First-principles data

Tl3BiI6 [#14]; r²SCAN+rVV10; bulk elastic modulus 16 GPa
Mg10Ni3O16 [#59], (001) surface plane, without spin polarization; r2SCAN; γ_surf 1.1 J/m^2
NaLa2Al3Hf2O12 [#142]; HSE06; enthalpy of formation -3.3 eV atom⁻¹
Mg18Ni8ZnGaSb8Te12 [#6], (001) surface plane; RPBE; E_ads(H) from RPBE -0.18 eV
EuBr2 [#205]; r²SCAN+rVV10 (remark: the magnetic order is undecided); largest atomic magnetic moment 6.90 μB; saturation magnetization 0.81 T
Mg3Co2 [#213]; r2SCAN; modulus of rigidity 33 GPa; Young's modulus (Y) 87 GPa
TiO(SO4) [Pnma], (101) surface; r2SCAN; γ_surf 0.4 J/m^2
AgMg3Te4 [#215]; r2SCAN; calculated bandgap energy 0.0 eV
CaV2O4 [#70]; r²SCAN+U; net magnetization 0.0 μB/atom
TaNbS [#123]; r2SCAN; bulk elastic modulus 70 GPa
PbO [#72]; r²SCAN+rVV10; hydrogenic donor binding energy 7.1 meV; orbit radius of a donor electron in the hydrogenic model 29.0 Å; static dielectric constant for point-charge screening 35.3
HfCu2 [#191], (0001) surface plane; r2SCAN; γ_surf 2.0 J/m^2
sinhalite (MgAlBO4), ion: Cu, by: interstitial, directions: 3; HSE06 (on a learned potential's structures, which DFT didn't relax again where its forces were small, with any size correction from that potential's own relaxations, and in HSE06's lattice); 3D migration barrier of interstitial Cu (HSE06) 1.7 eV
Co2Cr3O12 [P21/c]; HSE06; calculated smallest valence-to-conduction band separation at the same k-point 3.02 eV
AgGaAl2P2S2 [#26]; r2SCAN; net magnetization 0.0 μB/atom
Ba2CaH6 [#225]; DD-RSH-CAM with spin-orbit coupling; calculated excess of the smallest direct bandgap over the fundamental bandgap at the DD-RSH-CAM level 0.06 eV